{"formula": "free-standing (100) slab of monoclinic (P21/c) ZrO2 with 6 cation layers", "case": "with 3 adsorbed H2O per face in a 28 Å² surface unit cell", "xc": "PBEsol on r2SCAN+rVV10 geometries", "remark": "the same calculation in r2SCAN+rVV10 missed its lab check", "surface energy (mean of both faces, relative to the crystal and free H2O at 0 K) [J/m²]": -0.49, "energy change from the bare film (per H2O taken up, negative if favorable) [eV]": -1.203}
{"formula": "free-standing (001) slab of monoclinic (P21/c) Hf0.5Zr0.5O2 with 6 cation layers", "case": "layered Hf/Zr ordering, 3 adsorbed H2O per face, 27 Å² surface cell", "xc": "r2SCAN on r2SCAN+rVV10 geometries", "remark": "the same calculation in r2SCAN+rVV10 missed its lab check", "surface energy (mean of both faces, relative to the crystal and free H2O at 0 K) [J/m²]": -0.46, "energy change from the bare film (per H2O taken up, negative if favorable) [eV]": -1.178}
{"formula": "isolated slab with 6 metal-atom layers built from bulk P42/nmc HfO2 in the (110) orientation", "case": "Miller indices referred to a 3.6 × 3.6 × 5.2 Å cell, under -1.5% biaxial strain, clean surfaces", "xc": "PBEsol on r2SCAN+rVV10 geometries", "remark": "not checked against measurements; it may have no barrier to the lower form; only metastable", "surface energy (mean of both faces, relative to the equally strained crystal) [J/m²]": 1.82, "energy relative to the bulk monoclinic (P21/c) phase without strain [meV per cation]": 633.0, "magnitude of the difference between its faces' vacuum levels [eV]": 0.00}